formula, symmetry, case, functional, remark, result
ferroelectric Pca2_1 Hf0.5Zr0.5O2(001) film sandwiched between Ta-terminated TaN(111) electrodes under short-circuit conditions, -, "8 cation planes thick, ordered alloy, rock-salt TaN strained to fit the film, abrupt single-domain model, polarization counted from cubic fluorite, with 1/2 O added for each outermost cation at its top interface, at the bottom electrode", PBEsol on r2SCAN+rVV10 geometries, the same calculation in r2SCAN+rVV10 missed its lab check; an electrode reconstructed; includes any change in the interface's bonding, electron barrier change ΔΦ_n upon polarization switching (away from the electrode minus toward it) -0.70 eV
"amorphous mixed oxide of indium, gallium and zinc in the atomic proportions 3:2:1", -, "O atom (bonded to 4 In at 2.09 to 2.33 Å), defect-free, quenched sample 8", HSE06 on r2SCAN geometries, such values missed their lab check; a learned potential made the glass, oxygen-17 quadrupolar coupling C_Q 3.49 MHz
GaSb (F-43m) with Se on 6.25% of the Sb sites (1.1×10²¹ cm⁻³), -, "periodic array of neutral dopants, at the undoped r2SCAN+rVV10 lattice, no spin-orbit coupling", TASK on r2SCAN geometries, not checked against measurements, "host-core-aligned shift of the valence band maximum (VBM) with doping -0.161 eV; remaining spectral weight at the top of the valence band 94 %; Se share of the VB edge 2.3 %; change in CBM energy due to doping, with the host atom cores as reference -0.391 eV; Bloch character retained by the conduction band edge 86 %; Se-projected weight of the conduction-band edge 3.9 %"
reaction TiCpCl3(g) + 1/2 H2(g) + 7/2 SiH4(g) → TiSi2(s) + 3/2 SiCl2(g) + 5 CH4(g), -, -, CCSD(T) with measured sublimation enthalpies and rev-vdW-DF2's formation energy of the solid, -, enthalpy change of the reaction at 298 K -3.05 eV
free-standing GaS monolayer with an Pt adatom, -, -, r2SCAN+rVV10, an unsure charge correction; such values missed their lab check, (−/2−) CTL above the VBM 3.11 eV; (−/2−) CTL below the CBM -0.30 eV; vacuum-referenced (-1/-2) charge transition level -3.39 eV
zinc-blende GaAs, F-43m, "carbon atom occupying an arsenic lattice site neighboring a missing gallium atom, net spin 1 μB at charge -1 and 2 μB at charge -2, in a metastable form at charge -1", DD-r2SCAN, may be a broken-symmetry spin state; the pair isn't bound at some charges; such values missed their lab check, "ħω_eff, charge state q = -1, along the -1/-2 configuration coordinate 10 meV; E(q = -2, R_eq of q = -1) − E(q = -2, R_eq of q = -2) 0.18 eV; Huang–Rhys factor on the q = -2 potential energy surface, starting from the q = -1 structure 14; ħω_eff, charge state q = -2, along the -1/-2 configuration coordinate 12 meV; emission FWHM at 0 K for electron capture in charge state -1 0.11 eV"
clean NiSi(010) surface (indexed in Pnma with b as the shortest axis), -, "surface Ni atom (bonded to 5 Si, and to Zn of the adsorbate; 0.1 Å below the adsorbate-free surface's top heavy atom) beside intact adsorbed ZnEt2, coverage 0.44 per nm²", PBEsol ΔSCF on r2SCAN+rVV10 geometries, "its lab check passed, but had no case like this; the thin slab distorts; the surface is metastable, as it has a lower form; its calibration, in a metal, may not carry over; at best metastable, as a reacted form is lower", "E_B(Ni 2p3/2) (E_F = 0, calibrated to one experimental line) 852.96 eV"
"CO adsorbed on hydroxylated monoclinic ZrO2(-111), with 2.3 terminal OH, 2.3 bridging OH and 2.3 H2O per nm²", -, "coverage 0.75 per nm², intact", r2SCAN+rVV10, not checked against measurements, binding energy to the surface (negative if bound) -0.49 eV
reaction Mo(PhEt)2(g) → Mo(s) + 2 PhEt(g), -, PhEt: ethylbenzene, ωB97M(2) with measured sublimation enthalpies, the same calculation in ωB97M-V missed its lab check, enthalpy change of the reaction at 298 K -1.09 eV
isolated Nb adatom on Ir(111) at an A step (square microfacet), -, -, r2SCAN+rVV10, this method missed its lab check on metal adatoms, "step-foot adsorption energy, E_ads = E(slab+atom) − E(slab) − E(atom) -8.705 eV"
bare α-Al2O3(0001), -, "reaction Al* + 3 HCl(g) + PEt3(g) → Al vacancy holding 3 H + AlCl3(PEt3)(g) at a top Al atom (originally bonded to 3 O), 1.37 nm² cell", RPBE//r2SCAN+rVV10, not checked against measurements, net reaction energy per atom removed -2.50 eV
TaN, P-6m2, "Br trapped at a vacancy of N, Br next to 6 Ta and 8 N, including the vacancy's formation, Br taken from Br2 gas, removed N referred to the pure element", RPBE on rescaled r2SCAN geometries, not checked against measurements, energy of solution ΔE_sol (ZPE not included) 7.94 eV; zero-point-corrected dissolution energy (zero-point term from r²SCAN) 7.99 eV
amorphous ternary oxide containing indium and gallium in a mole ratio of 1 to 5, -, "O atom (bonded to 1 In and 2 Ga at 1.79 to 2.10 Å), defect-free, quenched sample 6", DFT-r2SCAN, such values missed their lab check; a learned potential made the glass, oxygen-17 quadrupolar coupling C_Q 4.76 MHz; electric field gradient asymmetry parameter 0.53
Zn2SnO4 (P4122) with 12.5% of the Zn sites occupied by Ce (3.1×10²¹ cm⁻³), -, "periodic array of neutral dopants, site beside 4 O, at the undoped r2SCAN lattice, no spin-orbit coupling", HSE06 on r2SCAN geometries, this method missed its lab check, "calculated Δ(E_C − E_V) of the pristine host with the same density n of jellium-compensated electrons -0.291 eV; increase in the optical gap ΔE_g,opt (undoped host, equal electron density in jellium) 1.766 eV; optical mass m_opt with the donors replaced by host atoms and jellium at the same free-electron count 0.539 mₑ; unscreened ω_p of the jellium-compensated pristine host at equal electron concentration 2.81 eV"
ZnTe, F-43m, "P on Te's site next to interstitial H, charge 0, C3v symmetry, local vibrational mode: the 2nd highest of 7 found about its light atoms, a bend or wag of H across its bond to P, 2-fold degenerate", DFT-r2SCAN, "the defect has a further local mode, which wasn't calculated", deuterium isotopic shift Δν in the harmonic approximation (D substituted for the defect H) -127.5 cm^-1; harmonic isotopic frequency ratio ω_H/ω_D (D substituted for the H atom of the defect) 1.322
a-SiO2 with 4.1 surface OH sites per nm², -, "band of the O-H stretch of OH bonded to Si (one mode per cell) at the reacting site after the step O-H* + O-Ru(EtCp)* → (O)2Ru* + EtCpH (earlier: Ru(EtCp)(dmpd) binds at O-H and loses dmpd as Hdmpd; dmpd = 2,4-dimethylpentadienyl), 1.5 nm² cell", DFT-PBEsol, "not checked against measurements; one small patch, and a learned potential made the glass; the product may have lower forms", surface-normal component of the infrared intensity per cell 2.1 km/mol
wurtzite AlN, -, "boron atom occupying an aluminum lattice site neighboring a boron atom occupying an aluminum lattice site, charge +1, C1 symmetry, local vibrational mode: the highest of 2", DFT-r2SCAN, -, isotopic shift of the harmonic frequency on replacing both ¹¹B atoms of the defect with ¹⁰B 28.9 cm^-1
"dissociation of adsorbed MoO2Cl2 into adsorbed MoO2Cl and Cl on the Mo-covered, Si-terminated Mo3Si(110) surface (17.7 Mo nm⁻²)", -, 1.35 nm² cell, r2SCAN+rVV10//rev-vdW-DF2, the same calculation in rev-vdW-DF2 missed its lab check on clean surfaces' barriers; the clean surface's value is doubtful, "coverage-induced shift of the transition-state energy from its clean-surface value, both relative to the gas phase -5.16 eV"
"amorphous mixed oxide of indium, gallium and zinc in the atomic proportions 1:3:6", -, "In atom (bonded to 6 O at 2.11 to 2.32 Å), defect-free, quenched sample 6", DFT-r2SCAN, "such values missed their lab check, which had only other elements; a learned potential made the glass; the sign means little, as η is near 1", C_Q(¹¹⁵In) -161 MHz; electric field gradient asymmetry parameter 0.96
4H-SiC, -, "antisite silicon on the carbon sublattice neighboring a titanium atom occupying a silicon lattice site, 4H polytype, charge +1, C3v symmetry", DFT-r2SCAN, -, mean Si–Si distance (defect Si to 3 neighbours) 2.188 Å; net integrated spin magnetization 1 μ_B
gas-phase abstraction Al(CH3CH(CH3)O)(CH3)2 + CF3 -> Al(CH3C(CH3)O)(CH3)2 + CHF3, -, -, ωB97M-V//ωB97X-D3(BJ), -, κ_Eck at 100 °C for the highest-lying TS 1; κ_Eck at 200 °C for the highest-lying TS 0.99; κ_Eck at 300 °C for the highest-lying TS 0.99; κ_Eck at 400 °C for the highest-lying TS 0.98
oxygen interstitial near the heterointerface of an amorphous HfO2 film on amorphous In3GaZn2O8, -, "0.5 Å into the amorphous In3GaZn2O8 from interface 2, bonded to 1 Hf + 1 O + 2 Zn at charge 0, bonded to 2 Hf + 1 Zn at charge -2", DFT-HSE06, one site in one model; a metastable level; includes a wider rearrangement of the stack; the defect moves or rebonds away from this site; this method missed its lab check, "unrelaxed trap level (-1 → -2, initial-state geometry) above the valence band top of amorphous In3GaZn2O8 2.22 eV; ionic relaxation energy in charge state -2 after a vertical transition from charge state -1 1.17 eV; configuration-coordinate difference ΔQ between the -1 and -2 charge states 4.0 amu^½ Å"
CdF2(111), -, "reaction Cd* + 2 F* + HI(g) → Cd vacancy + CdFI(g) + HF(g) at a top Cd atom (originally bonded to 7 F), 1.50 nm² cell", rev-vdW-DF2//r2SCAN+rVV10, r2SCAN+rVV10 missed its lab check on which materials etch, net reaction energy per atom removed 2.58 eV
DB_Si (Ge2Si back-bond configuration) near the Si0.75Ge0.25(001)/SiO2/HfO2 interface (Si0.75Ge0.25 at the in-plane lattice constant of Si), -, "0.6 Å into the Si0.75Ge0.25 from interface 4, the lower (001) face of Si0.75Ge0.25 against SiO2, total charge 0, reaction: Si-H + H2O → Si-OH + H2", DFT-HSE06, one path at one site in one model; not checked against measurements, "activation barrier in the forward direction 1.67 eV; E_a,rev 1.73 eV; energy difference between final and initial states, E_f − E_i -0.06 eV"